{"formula": "La2RuPd", "sg": "Fm-3m", "xc": "r2SCAN+SOC", "DOS within ~0.4 eV of E_F [states/eV per atom]": 0.546}
{"formula": "MnIr₃", "sg": "P6₃/mmc, #194", "xc": "DFT (LDA)", "remark": "not the ground state", "DOS within ~0.4 eV of E_F [states/eV per atom]": 1.105, "spin polarization ratio near the Fermi energy [%]": 40.73, "max. atomic spin moment m_s [Bohr magnetons]": 1.965}